1. NaCuO2 (sodium cuprate(III)) (space group C2/m, #12), F substitutional on O (FO), 16.7% F: DFT-PBE lattice constant b 2.819 Å, lattice constant c 6.169 Å, mean distance from the doped site to its 2 nearest neighbours 2.036 Å, change in volume per atom 1.318 %
2. Ag2PdP2O7 (space group C2/c), N substituting for O (site 2 of 4), 1 in 14: DFT-PBE lattice constant b 5.632 Å, lattice constant c 8.444 Å, mean distance from the doped site to its 2 nearest neighbours 1.624 Å, change in volume per atom -1.860 %
3. Pd2Se3S (space group Pc, #7): rev-vdW-DF2 (remark: doubtful) lattice constant b 7.385 Å
4. InTeI, Sb substitutional on Te (SbTe) in a sheet, 25% Sb: DFT-PBE (remark: doubtful) lattice constant b 8.575 Å